DFT results

Mg₄SiGe₃N₈ (No. 1); PBE; crystal density 3.811 g/cm³; ⟨dNN⟩ 1.887 Å; lattice parameter a 5.511 Å; b-axis length 5.535 Å; c-axis length 6.509 Å; average Mg-site bond length (4 nearest neighbors) 2.091 Å
Sn₂Si₅Ge₇ (No. 44), Imm2 configuration, 48% heteroatomic pairs; r²SCAN; crystal density 4.537 g/cm³; ⟨dNN⟩ 2.429 Å; lattice parameter a 4.030 Å; b-axis length 28.21 Å; c-axis length 5.708 Å
HfCo₂ (No. 227), -1% biaxial strain parallel to (001); PBEsol; crystal density 12.73 g/cm³; ⟨dNN⟩ 2.514 Å; min. Co–1NN distance 2.376 Å; maximum first-shell bond length around cobalt 2.399 Å; strain component in the direction normal to (001) 0.904 %
CdBe5S3Te3 (P3m1); LDA; crystal density 4.591 g/cm³; ⟨dNN⟩ 2.224 Å; lattice parameter a 3.748 Å; c-axis length 18.92 Å; average Be-site bond length (4 nearest neighbors) 2.266 Å
Ga₃NAs₂ (No. 119); PBEsol; crystal density 5.631 g/cm³; ⟨dNN⟩ 2.243 Å; lattice parameter a 3.751 Å; c-axis length 15.64 Å; average N-site bond length (4 nearest neighbors) 2.098 Å
HfSeN₂S (No. 119); PBEsol; crystal density 6.821 g/cm³; ⟨dNN⟩ 2.103 Å; lattice parameter a 3.609 Å
ZrNF (F-43m), -1% uniaxial strain along [001]; PBEsol; crystal density 6.066 g/cm³; ⟨dNN⟩ 2.227 Å; min. F–1NN distance 2.227 Å; maximum first-shell bond length around fluorine 2.227 Å; average lateral strain 0.194 %
SnGe3O4 (Pm); rev-vdW-DF2; crystal density 4.970 g/cm³; ⟨dNN⟩ 1.959 Å; lattice parameter a 4.631 Å; b-axis length 3.148 Å; c-axis length 9.184 Å; lattice angle β of the conventional cell 90.86 °
GeHfCSn (No. 160); rev-vdW-DF2; crystal density 7.592 g/cm³; ⟨dNN⟩ 2.320 Å; lattice parameter a 3.721 Å; c-axis length 20.89 Å; average Hf-site bond length (3 nearest neighbors) 2.210 Å
CuSn2 (I4/mmm); PBEsol; crystal density 7.978 g/cm³; ⟨dNN⟩ 2.837 Å; lattice parameter a 3.156 Å; c-axis length 12.57 Å; average Cu-site bond length (12 nearest neighbors) 2.944 Å
Li2SrNb2S7 (I4/mmm); PBEsol; crystal density 3.620 g/cm³; ⟨dNN⟩ 2.470 Å; lattice parameter a 4.857 Å; c-axis length 19.90 Å; S-site bond distance averaged over the first neighbor shell 2.426 Å
Li₂BC₂ (No. 139); PBEsol; crystal density 1.706 g/cm³; ⟨dNN⟩ 1.723 Å; lattice parameter a 2.840 Å; c-axis length 11.75 Å; average Li-site bond length (5 nearest neighbors) 2.160 Å
SrVSb₂ (No. 139); PBEsol (remark: not the ground state); crystal density 6.174 g/cm³; ⟨dNN⟩ 2.912 Å; lattice parameter a 4.171 Å; c-axis length 23.63 Å; Sb-site bond distance averaged over the first neighbor shell 3.024 Å
Au (Fm-3m); PBE; crystal density 17.98 g/cm³; ⟨dNN⟩ 2.952 Å; lattice parameter a 4.174 Å; average Au-site bond length (12 nearest neighbors) 2.952 Å [experiment: density = 19.32 g/cm³ (cast), a = 4.079 Å (fcc, 298 K, X-ray diffraction)]
RuNbCN (No. 187); PBEsol; crystal density 7.727 g/cm³; ⟨dNN⟩ 2.034 Å; lattice parameter a 3.522 Å; c-axis length 4.400 Å; average Ru-site bond length (5 nearest neighbors) 2.100 Å
HfNbNi₆ (No. 187); PBEsol; crystal density 10.67 g/cm³; ⟨dNN⟩ 2.493 Å; lattice parameter a 5.131 Å; c-axis length 4.255 Å; average Nb-site bond length (12 nearest neighbors) 2.591 Å
B₃InN₂As₂ (No. 156); PBEsol; crystal density 5.515 g/cm³; ⟨dNN⟩ 1.783 Å; lattice parameter a 3.229 Å; c-axis length 10.84 Å; average In-site bond length (3 nearest neighbors) 2.105 Å
HfZrO₄ (No. 65); PBEsol; crystal density 7.368 g/cm³; ⟨dNN⟩ 2.080 Å; lattice parameter a 6.827 Å; b-axis length 6.842 Å; c-axis length 3.220 Å; average Zr-site bond length (6 nearest neighbors) 2.096 Å
In₅NP₂As₂ (No. 160); r²SCAN; crystal density 5.385 g/cm³; ⟨dNN⟩ 2.461 Å; lattice parameter a 4.111 Å; c-axis length 50.56 Å; In-site bond distance averaged over the first neighbor shell 2.515 Å
ZrTiO₄ (No. 141); PBEsol; crystal density 4.605 g/cm³; ⟨dNN⟩ 1.850 Å; lattice parameter a 6.791 Å; c-axis length 6.352 Å; average Zr-site bond length (8 nearest neighbors) 2.232 Å [experiment: ZrTiO4 (orthorhombic, Pbcn): density = 5.06 g/cm³]
PdPtNi₂Si₄ (No. 6); r²SCAN; crystal density 8.157 g/cm³; ⟨dNN⟩ 2.343 Å; lattice parameter a 5.376 Å; b-axis length 3.442 Å; c-axis length 5.844 Å; lattice angle β of the conventional cell 90.05 °
HfSnSO (No. 156); PBEsol; crystal density 7.976 g/cm³; ⟨dNN⟩ 2.464 Å; lattice parameter a 3.272 Å; c-axis length 7.753 Å; average Sn-site bond length (6 nearest neighbors) 3.142 Å
high cristobalite (SiO₂), +2.4% uniaxial strain parallel to [001]; r²SCAN; crystal density 1.959 g/cm³; ⟨dNN⟩ 1.605 Å; min. Si–1NN distance 1.605 Å; maximum first-shell bond length around silicon 1.605 Å; average lateral strain -0.970 % [experiment: unstrained SiO2 (β-cristobalite, Fd-3m): density = 2.19 g/cm³]
Sc₂MoN₂O₂ (No. 187); PBEsol; crystal density 4.899 g/cm³; ⟨dNN⟩ 2.087 Å; lattice parameter a 3.220 Å; c-axis length 9.281 Å; average Sc-site bond length (6 nearest neighbors) 2.251 Å